Task: estimate the PBEsol+DMFT result for trigonal LaZrPd2Sb2 (P-3m1).
Answer: largest persistent d-electron local moment in the paramagnet 0.022 Bohr magnetons, max. instantaneous d moment 0.708 Bohr magnetons and quasiparticle mass enhancement factor m*/mb 1.005